First-principles data

At the PBE level, NiH in Fm-3m shows an average Fermi velocity of 4.077 10⁵ m/s.

At the LDA level, L12 Ni3Fe in Pm-3m (remark: doubtful) shows an average Fermi velocity of 3.175 10⁵ m/s.

At the PBE+D3(BJ) level, rhombohedral ZrBr in R-3m shows an average Fermi velocity of 1.935 10⁵ m/s.

According to LDA, monoclinic NiCu in C2/m has an average Fermi velocity of 2.404 10⁵ m/s.